{"compound": "LuSc3O6", "space_group": "R3", "method": "HSE06 hybrid DFT", "remark": "doubtful", "hole mass (harmonic mean over directions) [m_e]": 1.276}
{"compound": "VMnAl2", "space_group": "F-43m", "method": "DFT-LDA", "remark": "doubtful: the gap is so narrow that the bands may be inverted", "hole mass (harmonic mean over directions) [m_e]": 0.520}
{"compound": "CuAl3P2Se2", "space_group": "P-4m2", "method": "r2SCAN+rVV10", "hole mass (harmonic mean over directions) [m_e]": 0.649}
{"compound": "ordered NaIn0.5Al0.5SeS", "space_group": "C2", "method": "r2SCAN meta-GGA", "hole mass (harmonic mean over directions) [m_e]": 0.713, "highest zone-centre vibration of the computed cell [cm⁻¹]": 444.7, "energy of mixing from Na2InAlSe4 and Na2InAlS4 in the I-4 structure [meV/atom]": 2.380}
{"compound": "ordered Mg0.5Hg0.5Te", "space_group": "P3m1", "method": "rev-vdW-DF2", "remark": "doubtful: the gap is so narrow that the bands may be inverted", "hole mass (harmonic mean over directions) [m_e]": 0.087}
{"compound": "Cd6Te5Se", "space_group": "P31m", "method": "TM", "hole mass (harmonic mean over directions) [m_e]": 0.232, "energy of mixing from CdSe and CdTe in the P63mc structure [meV/atom]": 3.403}
{"compound": "Rb2SeBr4", "space_group": "I4/mmm", "method": "PBEsol+D3(BJ)", "hole mass (harmonic mean over directions) [m_e]": 5.152}
{"compound": "ordered Ga2Se0.5S2.5", "space_group": "Cm", "method": "r2SCAN+D3(BJ)", "hole mass (harmonic mean over directions) [m_e]": 0.602, "highest zone-centre vibration of the computed cell [cm⁻¹]": 394.4, "energy of mixing from Ga2S3 and Ga2Se3 in the Cmc21 structure [meV/atom]": 8.394}
{"compound": "CaLa2SnO6", "space_group": "R3", "method": "GGA-PBEsol", "hole mass (harmonic mean over directions) [m_e]": 1.477, "shear modulus (Hill average) [GPa]": 52.73, "Young's modulus (Hill average) [GPa]": 135.7, "elastic constant C11 [GPa]": 227.7, "elastic constant C12 [GPa]": 113.8}
{"compound": "BaSr3S4", "space_group": "P4/mmm", "method": "r2SCAN meta-GGA", "hole mass (harmonic mean over directions) [m_e]": 0.579, "shear modulus (Hill average) [GPa]": 31.89, "Young's modulus (Hill average) [GPa]": 78.88, "elastic constant C11 [GPa]": 89.89, "elastic constant C12 [GPa]": 41.33}
{"compound": "NaLaAuAs", "space_group": "F-43m", "method": "MGGAC", "hole mass (harmonic mean over directions) [m_e]": 0.451}
{"compound": "ordered Mg0.25Zn0.25Cd0.5Te0.25Se0.75", "space_group": "Cm", "method": "r2SCAN meta-GGA", "hole mass (harmonic mean over directions) [m_e]": 0.341, "highest zone-centre vibration of the computed cell [cm⁻¹]": 297.7, "energy of mixing from MgZnCd2Te4 and MgZnCd2Se4 in the Cm structure [meV/atom]": 31.49}